## polar orthorhombic Hf0.5Zr0.5O2 (space group 29) with cation-site Sr at 3.12% and compensating O vacancies on 1.56% of the O sublattice, (001) film at +3% biaxial strain, one quasi-random Zr16Hf15SrO63 cell, uniform polarization reversal with oxygen crossing the cation planes, through Pbcm
PBEsol results
remark: not checked against measurements
transition-state energy for polarization switching, relative to the initial polar state: 155.9 meV per formula unit
total energy change on polarization reversal with the dopant configuration frozen: 0.8 meV per formula unit
half of the polarisation reversal 2P_s along the c-axis: 71.2 μC/cm²

## polar orthorhombic HfO2 (space group 29) with cation-site Ho at 6.25% and compensating O vacancies on 1.56% of the O sublattice, stress-free, one quasi-random Hf30Ho2O63 cell, uniform polarization reversal with the polar and spacer layers swapping roles
r2SCAN+rVV10 results
remark: not checked against measurements; another path to the same state is lower
transition-state energy for polarization switching, relative to the initial polar state: 96.9 meV per formula unit

## Al- and Ta-codoped o-Hf0.5Zr0.5O2 (Pca2₁), Al at 6.25% and Ta at 6.25% of the cation sublattice, (001) film at -2% biaxial strain, one quasi-random Hf14Zr14Al2Ta2O64 cell, lowest unconstrained path found for polarization reversal in 32 formula units
r2SCAN results
remark: not checked against measurements; the path passes a structure below both polar states
transition-state energy for polarization switching, relative to the initial polar state: 37.0 meV per formula unit

## Sr- and W-codoped o-ZrO2 (Pca2₁), Sr at 6.25% and W at 6.25% of the cation sublattice, stress-free, one quasi-random Zr28Sr2W2O64 cell, uniform polarization reversal through the tetragonal structure
r2SCAN results
remark: not checked against measurements; probably an upper bound
transition-state energy for polarization switching, relative to the initial polar state: 8.3 meV per formula unit